Simulation summary

Formula & Symmetry & Case & Functional & Remark & Result \\
\hline
In2Se & - & (001) film, about 9 Å thick & PBEsol & - & lattice constant a 4.070 Å; lattice constant b 12.73 Å; mean distance to the nearest neighbour 2.827 Å; height between the outermost atoms 6.397 Å \\
monoclinic Hf$_{3}$PtS$_{4}$Te$_{4}$ & No. 10 & neutral vacancy on the Te sublattice (V$_{Te}$) (site 2 of 2), 24-atom cell, from the pure elements & HSE06+D3(BJ) & doubtful: it includes the strain energy of another functional's geometry & formation energy 3.28 eV \\
tetragonal Pd$_{8}$Au (100) & No. 139 & 12.4 Å film & HSE06 & doubtful: it includes the strain energy of another functional's geometry & surface energy 1.55 J/m2 \\
monoclinic Al$_{5}$Ga$_{3}$P$_{4}$As$_{4}$ & No. 8 & - & HSE06 & - & mean distance from Ga to its 4 nearest neighbours 2.470 Å; mean distance from Al to its 4 nearest neighbours 2.458 Å \\